Simulation summary

Q: What does ωB97M-V/SMD//B3LYP-D4 give for the aqueous cleavage of the Si-Si bond of SiH2(SiH3)-SiH3 (a cluster model of silicon) by OH⁻ (4 further explicit waters, etchant at 1 mol/L, associative path) (remark: this method missed its lab check)?
A: The Gibbs free energy of the product complex relative to the separated reactants at 25 °C is -73.5 kJ mol⁻¹.